DFT results

formula  symmetry  system  theory  remark  result
NiPtRu2  P3m1  -  DFT (LDA)  doubtful: it includes the strain energy of another functional's geometry  energy of formation 0.05 eV per atom
Ta2WN3  P-62m  -  DFT-PBE  -  elastic constant C33 602.0 GPa; elastic constant C44 149.2 GPa
Sb2SeTe2  Cm  -  DFT (LDA)  doubtful: it includes the strain energy of another functional's geometry  energy of formation -0.09 eV per atom
hcp Cu  -  initial structure: P-3m1  DFT (LDA)  -  density of states within about 0.2 eV of the Fermi level 0.332 states/eV per atom; mean Fermi velocity 9.646 10⁵ m/s